Simulation summary

RPBE//rev-vdW-DF2 run on *MoO2Br2 → *MoO2Br + *Br on NH*-precovered Mo(110), 10.7 NH* nm⁻², simulation cell of 1.12 nm² in the surface plane (remark: the layer rearranges into a higher form than its reference, and a lower one may exist; the barrier may be far too high, as the path may not begin at the reactant's lowest pose; the saddle has no imaginary mode on a rigid slab) finished: activation energy (E_a) relative to the adsorbed reactant state = 1.44 eV
optB88-vdW//rev-vdW-DF2 run on the reaction Ru(CH2CHCH2)(cod)* → Ru(CH2CHCH2)* + cod* on Ru(0001), cod: 1,5-cyclooctadiene (remark: the same calculation in rev-vdW-DF2 missed its lab check; only an estimate, as no saddle converged) finished: activation energy (E_a) relative to the adsorbed reactant state = 1.25 eV
RPBE//rev-vdW-DF2 run on splitting of surface-bound MoO into adsorbed molybdenum and oxygen atoms on Si-terminated tetragonal MoSi2(112) (remark: the saddle has no imaginary mode on a rigid slab; a much lower path may exist) finished: activation energy (E_a) relative to the adsorbed reactant state = 1.39 eV
optB88-vdW//rev-vdW-DF2 run on reaction Ta(N(CH3)2)3(NH3)* → Ta(N(CH3)2)2(NH3)* + N(CH3)2* on N-terminated ε-TaN(10-11) (remark: the same calculation in rev-vdW-DF2 missed its lab check) finished: activation energy (E_a) relative to the adsorbed reactant state = 0.42 eV
RPBE//rev-vdW-DF2 run on elementary step CHCHCHCHCHC* + * → CCHCHCHCHC* + H* on Rh(111) finished: activation energy (E_a) relative to the adsorbed reactant state = 0.36 eV
RPBE//rev-vdW-DF2 run on elementary step SiClCH3* → CH3* + SiCl* on NiSi(111) with mixed Ni/Si termination finished: activation energy (E_a) relative to the adsorbed reactant state = 1.26 eV
r²SCAN+rVV10//rev-vdW-DF2 run on elementary step CH3N(CH2)CH2* → CH3NCH2* + CH2* on Al3Sc(111) with mixed Al/Sc termination (remark: the same calculation in rev-vdW-DF2 missed its lab check) finished: activation energy (E_a) relative to the adsorbed reactant state = 1.24 eV
optB88-vdW//rev-vdW-DF2 run on fragmentation of adsorbed Ta(CO)2 into Ta(CO) and CO adspecies on Al-terminated Al3Ta(110) (remark: the same calculation in rev-vdW-DF2 missed its lab check) finished: activation energy (E_a) relative to the adsorbed reactant state = 1.43 eV
RPBE//rev-vdW-DF2 run on decomposition SiCl2I* → SiCl2* + I* over Si-terminated PtSi(011), indexed with b < a < c finished: activation energy (E_a) relative to the adsorbed reactant state = 0.48 eV
optB88-vdW//rev-vdW-DF2 run on cyclo[CCHCHCHCHCH]* ⟶ CHCHCHCHCCH* on TiN(100) with mixed N/Ti termination (remark: the same calculation in rev-vdW-DF2 missed its lab check) finished: activation energy (E_a) relative to the adsorbed reactant state = 2.74 eV
r²SCAN+rVV10//rev-vdW-DF2 run on CH2CHCH* → CHCHCH* + H* on Al/Co-terminated CoAl(110) (remark: the same calculation in rev-vdW-DF2 missed its lab check; the slab's lower magnetic state isn't used) finished: activation energy (E_a) relative to the adsorbed reactant state = 0.32 eV
optB88-vdW//rev-vdW-DF2 run on Si2H6* → 2 SiH3* on Si-terminated NiSi2(111) (remark: the same calculation in rev-vdW-DF2 missed its lab check; a lower path, on which other bonds change too, may exist) finished: activation energy (E_a) relative to the adsorbed reactant state = 0.92 eV, saddle-point energy with respect to the gaseous reactant = 0.49 eV
RPBE//rev-vdW-DF2 run on elementary step MoO2(NH3)Cl* → MoO2(NH3)* + Cl* on β-Mo2N(001) (Mo/N termination) (remark: the barrier may be too low, as DFT didn't follow the whole path) finished: activation energy (E_a) relative to the adsorbed reactant state = 0.44 eV
r²SCAN+rVV10//rev-vdW-DF2 run on the reaction BH3* → BH2* + H* on Co(0001) (remark: the same calculation in rev-vdW-DF2 missed its lab check) finished: activation energy (E_a) relative to the adsorbed reactant state = 0.33 eV, saddle-point energy with respect to the gaseous reactant = -2.11 eV
rev-vdW-DF2 run on the reaction Al(CH3CH(CH2)CH3)* → Al* + CH3CH(CH2)CH3* on Al/Rh-terminated RhAl(110) (remark: this method missed its lab check) finished: activation energy (E_a) relative to the adsorbed reactant state = 1.38 eV
optB88-vdW//rev-vdW-DF2 run on decomposition of adsorbed cyclic CH(SiCl3)CHCHCHCH to adsorbed cyclopentadienyl and adsorbed SiCl3 on the silicon-terminated (011) surface of IrSi (axes ordered b < a < c) (remark: the same calculation in rev-vdW-DF2 missed its lab check) finished: activation energy (E_a) relative to the adsorbed reactant state = 1.51 eV, saddle-point energy with respect to the gaseous reactant = -0.22 eV
r²SCAN+rVV10//rev-vdW-DF2 run on the reaction CHNH* → HCN* + H* on Si-terminated MnP-type RhSi(011) (axes b < a < c) (remark: the same calculation in rev-vdW-DF2 missed its lab check) finished: activation energy (E_a) relative to the adsorbed reactant state = 1.52 eV
rev-vdW-DF2 run on the reaction CH2N* → CH2* + N* on Ru/Si-terminated CsCl-type RuSi(110) (remark: this method missed its lab check) finished: activation energy (E_a) relative to the adsorbed reactant state = 2.12 eV
r²SCAN+rVV10//rev-vdW-DF2 run on the reaction CCHCHCHCCHC* → CCHCHCHC* + CHC* on Ir(111) (remark: the same calculation in rev-vdW-DF2 missed its lab check) finished: activation energy (E_a) relative to the adsorbed reactant state = 1.73 eV
r²SCAN+rVV10//rev-vdW-DF2 run on TiSi(210) surface reaction SiI2N(CH3)2* → SiIN(CH3)2* + I* (Si-terminated slab, cell edges b < c < a) (remark: the same calculation in rev-vdW-DF2 missed its lab check) finished: activation energy (E_a) relative to the adsorbed reactant state = 0.04 eV
RPBE//rev-vdW-DF2 run on reaction cyclo[CH(Si)CHCHCHCH]* → (Cp)* + Si* on Si-terminated CoSi2(111) finished: activation energy (E_a) relative to the adsorbed reactant state = 0.93 eV
optB88-vdW//rev-vdW-DF2 run on elementary step CCHCHC* → CHCHC* + C* on the Si termination of C49-TiSi2(021) in the a < c < b cell setting (remark: the same calculation in rev-vdW-DF2 missed its lab check) finished: activation energy (E_a) relative to the adsorbed reactant state = 1.33 eV
optB88-vdW//rev-vdW-DF2 run on reaction AlH3(N(CH3)3)* → AlH3* + N(CH3)3* on Al-terminated θ-CuAl2(001) (remark: the same calculation in rev-vdW-DF2 missed its lab check) finished: activation energy (E_a) relative to the adsorbed reactant state = 0.81 eV, saddle-point energy with respect to the gaseous reactant = -0.91 eV
r²SCAN+rVV10//rev-vdW-DF2 run on CH2* → CH* + H* on Hf/N-terminated HfN(100) (remark: the same calculation in rev-vdW-DF2 missed its lab check; the program warned about an electronic state) finished: activation energy (E_a) relative to the adsorbed reactant state = 1.83 eV
optB88-vdW//rev-vdW-DF2 run on reaction EtCpH* → (EtCp)* + H* on Al/Ir-terminated IrAl(110), EtCpH: 1-ethylcyclopentadiene (remark: the same calculation in rev-vdW-DF2 missed its lab check) finished: activation energy (E_a) relative to the adsorbed reactant state = 1.07 eV, saddle-point energy with respect to the gaseous reactant = -0.83 eV
r²SCAN+rVV10//rev-vdW-DF2 run on *SiCl3N(C(CH3)(NCH3))(CH3) → *SiCl2N(C(CH3)(NCH3))(CH3) + *Cl on δ-Ni2Si(100) (Ni-term., b < a < c) (remark: the same calculation in rev-vdW-DF2 missed its lab check; a lower, chelated state may have been missed; DFT didn't follow the whole path) finished: activation energy (E_a) relative to the adsorbed reactant state = 0.32 eV
rev-vdW-DF2 run on reaction Si2* → 2 Si* on Si-terminated TaSi2(10-12) (remark: this method missed its lab check; the surface itself rearranges; the saddle has no imaginary mode on a rigid slab) finished: activation energy (E_a) relative to the adsorbed reactant state = 0.72 eV
r²SCAN+rVV10//rev-vdW-DF2 run on fragmentation of surface-bound CH2CHC into surface-bound CH2 and CHC on CoSi(100) with Co/Si termination and a pre-existing Si adlayer of 15.4 atoms nm⁻², simulation cell of 1.17 nm² in the surface plane (remark: the same calculation in rev-vdW-DF2 missed its lab check on clean surfaces' barriers; the barrier may be too high, as the path starts above the reactants' lowest state; the slab's lower magnetic state isn't used) finished: activation energy (E_a) relative to the adsorbed reactant state = 2.56 eV, ΔE_TS relative to the clean surface (gas-phase reference for both) = 0.78 eV
rev-vdW-DF2 run on reaction CH3CH(CH3)NC(CH3)(O)NCH(CH3)CH3* → iPr-amd* + O* on Cu(111), iPr-amd: N,N'-diisopropylacetamidinate (remark: this method missed its lab check) finished: activation energy (E_a) relative to the adsorbed reactant state = 0.03 eV
optB88-vdW//rev-vdW-DF2 run on Al–ligand bond scission on Al-terminated Al3Ti(110) (Al(N(CH3)2)(CH3)2* → Al(CH3)2* + N(CH3)2*) (remark: the same calculation in rev-vdW-DF2 missed its lab check; only an estimate, as no saddle converged; further bonds break past the saddle) finished: activation energy (E_a) relative to the adsorbed reactant state = 0.70 eV, saddle-point energy with respect to the gaseous reactant = -0.98 eV